Calculated properties

Task: estimate the hybrid DFT (HSE06) result for the (12-1) face of Ba<sub>5</sub>Br<sub>6</sub>O<sub>4</sub>Si (C2/c, monoclinic) (Si termination above BaOBr<sub>2</sub>, from the bulk band edges).
Answer: VBM depth below vacuum 6.24 eV

Task: estimate the hybrid DFT (HSE06) result for the (0001) face of O<sub>11</sub>Ta<sub>2</sub>W<sub>2</sub> (R-3m, rhombohedral) (O termination above W, from the bulk band edges).
Answer: VBM depth below vacuum 10.09 eV